DFT results

Crystal & Symmetry & System & Method & Remark & Result \\
\hline
Mg5NiZn4 & P4/mmm & (110) surface, 9.0 Å film & PBEsol & doubtful: the cells may differ in a second way, such as a distortion that only some of them made, so their differences needn't come from the stated change & surface energy γ 0.91 J/m² \\
Cd3O2Cl2 & P21/c & (001) facet, d_slab = 14.9 Å & PBEsol & - & E_vac − E_CBM 4.87 eV \\
AlB3P2As2 & P3m1 & (11-20) facet, d_slab = 5.1 Å & HSE06 & - & computed Eg (direct) 0.624 eV \\
YZn2Ge2 & Cmcm & (001) facet, d_slab = 7.9 Å & HSE06 & - & computed bandgap 0.00 eV \\
Hf3CP & Cmcm & B substituting for C, 1 in 6 & r²SCAN+SOC & doubtful: it includes the strain energy of another functional's geometry & substitution energy E_sub 1.04 eV \\
Ca2HgBr6 & C2/m & sheet, 2 layers & TASK & - & IP 7.66 eV \\
WPt5Cu4 & P4/mmm & (110) facet, d_slab = 7.8 Å & HISS & - & near-Fermi-level density of states (DOS, window half-width ≈ 0.2 eV) 0.318 states/eV per atom \\
HfZrCS & P-3m1 & Te-for-S substitution, site fraction 1/8 & r²SCAN+SOC & doubtful: it includes the strain energy of another functional's geometry & substitution energy E_sub 2.94 eV \\
LaAg2Sn & P63/mmc & - & PBEsol & - & near-Fermi-level density of states (DOS, window half-width ≈ 0.4 eV) 0.613 states/eV per atom \\
Sc5SiSe4 & I4/m & - & HSE06 & - & E_form -1.64 eV atom⁻¹ \\
Mn3Ni & I4/mmm & - & PET-OMat-S (machine-learned potential) & without LO-TO splitting & ω_max(Γ) 246 cm-1 \\
LaTeO4F & C2/m & (110) facet, d_slab = 11.8 Å & PBEsol & - & IP 8.69 eV \\